Calculated properties

tetragonal Au8Sn in I4/mmm, (001) facet, 6.1 Å film; LDA; theoretical E_g 0.00 eV
orthorhombic YSc2O4 in Cmcm; HSE12; average DOS within approximately ±0.4 eV of the Fermi level 0.104 states/eV per atom
tetragonal ordered Cd0.25Hg0.5Zn0.25Te in P-4m2, indium at the cadmium position, 1 in 4; HSE06; theoretical maximum gap around the Fermi energy 0.583 eV; theoretical energy of the lowest unoccupied state relative to the highest occupied state 0.000 eV
Pd13Te3 in Fd-3m, Cd substituting for Pd (next to 10 Pd and 4 Te), 1 in 26; r²SCAN; a-axis lattice constant 12.85 angstrom; average distance from the impurity site to the 14 nearest atoms 2.985 angstrom; ΔV/V (per-atom volumes) 1.556 %
monoclinic ordered Sr1.5Ca0.5AuP in Cm; GW (G0W0@HSE06); theoretical E_g 1.18 eV
trigonal Sc3C2 in P-3m1; sX-LDA; average DOS within approximately ±0.4 eV of the Fermi level 0.339 states/eV per atom
tetragonal Pt5Ag in P4/mmm, (110) facet, 9.8 Å film; MS-PBEl; average DOS within approximately ±0.2 eV of the Fermi level 1.460 states/eV per atom
Sr5SnSe6 in C2/m, (010) surface, 13.1 Å film; HSE06; IP 3.86 eV
Mg3ScNi4 in P4/mmm, neutral Mg vacancy (next to 5 Mg, 8 Ni and 1 Sc), 32-atom cell; MS-B86bl (remark: doubtful: the average over energy may be far from the value at the Fermi level itself, and can even change the other way); average DOS within approximately ±0.4 eV of the Fermi level 0.533 states/eV per atom
FeAl6Si2 in P-62m, (10-10) surface, 5.8 Å film; BEEF-vdW; WF 4.36 eV
Ba2Mn2Al5In in I4/mmm; HSE06; mean atomic volume 21.8 Å³/atom
Ni2Cu2Al3 in R3m, (11-20) surface, 5.4 Å film; PBEsol; specific surface energy 1.56 J m-2
triclinic B5P2AsSb2 in P1; HSE06; a-axis lattice constant 4.850 angstrom; b 5.910 angstrom; lattice parameter c 5.952 angstrom; volumetric mass density 5.076 g/cm^3; mean nearest-neighbour distance 2.030 angstrom; average nearest-neighbor distance around Sb (CN = 4) 2.237 angstrom
InAlSe3, neutral missing selenium atom (next to 1 Al) in a sheet, 45-atom cell; LDA (remark: doubtful); IP 6.17 eV
tetragonal Ta2NbSi2 in P4/mbm, manganese at the niobium position, 1 in 6; PET-OMat-S (machine-learned potential); ΔE_sub 0.78 eV
hexagonal Ba5Ga5Sn in P-6m2; HSE06 (remark: doubtful); average DOS within approximately ±0.4 eV of the Fermi level 0.267 states/eV per atom
NbCoP in P31m, neutral Nb vacancy, 27-atom cell; r²SCAN+rVV10; average DOS within approximately ±0.4 eV of the Fermi level 0.722 states/eV per atom
tetragonal YAu2Si2 in I4/mmm, neutral missing yttrium atom, 25-atom cell, from the pure elements; HSE06 (remark: doubtful: it includes the strain energy of another functional's geometry); formation energy E_f 4.00 eV
hexagonal YbAuSb in P63mc, (10-10) facet, 8.1 Å film; HSE06; IP 4.41 eV
KInCl3 in R-3, Pb substituting for In (site 2 of 2), 25% Pb; r²SCAN; net spin magnetisation per cell 1 μB; largest single-site spin moment (m_max) 0.331 μB
AgCuFe2O4 in P-6m2, Au substituting for Ag, 1 in 4; PBEsol (remark: doubtful: it relaxed to a cell whose proportions differ from the given one's by over 8%); average DOS within approximately ±0.4 eV of the Fermi level 0.643 states/eV per atom; spin polarisation of the electronic states near the Fermi level -83.13 %; net spin magnetisation per cell 8.226 μB; largest single-site spin moment (m_max) 0.993 μB
hexagonal LuPtSn in P-62m, (10-10) facet, 6.4 Å film; r²SCAN; specific surface energy 1.42 J m-2
monoclinic Fe4ZnGa in C2/m, (110) facet, 10.5 Å film; HSE06; WF 3.67 eV
tetragonal YSc2Zn in P4/mmm, gallium at the zinc position, 1 in 8; HSE12; average DOS within approximately ±0.4 eV of the Fermi level 0.701 states/eV per atom
monoclinic In6Se3S2 in C2/m; MS0; average DOS within approximately ±0.4 eV of the Fermi level 0.198 states/eV per atom
cubic HfMnIrRh in F-43m, neutral hafnium on the rhodium site, 32-atom cell; r²SCAN; average DOS within approximately ±0.4 eV of the Fermi level 0.397 states/eV per atom; spin polarisation of the electronic states near the Fermi level 4.77 %; net spin magnetisation per cell 36.48 μB; largest single-site spin moment (m_max) 4.116 μB
monoclinic MgAl2GeO6 in C2/c, (010) facet, 10.2 Å film; r²SCAN; IP 6.27 eV
trigonal Ta4V2C3 in P3m1, hafnium at the tantalum position (site 3 of 4), 1 in 16; r²SCAN+rVV10 (remark: doubtful: it includes the strain energy of another functional's geometry); ΔE_sub 0.11 eV
monoclinic Mg3VO4 in P2/c, neutral missing oxygen atom (next to 4 Mg and 2 V), 32-atom cell, from the pure elements; r²SCAN; formation energy E_f 6.44 eV
Ni8Sn2Sb in Immm, neutral Sn vacancy, 33-atom cell, from the pure elements; r²SCAN+rVV10; formation energy E_f 3.45 eV
rhombohedral K2SnTeO6 in R3, neutral missing potassium atom (site 2 of 2), 40-atom cell, from the pure elements; PBEsol; formation energy E_f 4.63 eV
CrRu3 in P63/mmc, (0001) surface, 10.6 Å film; MACE-MPA-0 (machine-learned potential); specific surface energy 2.33 J m-2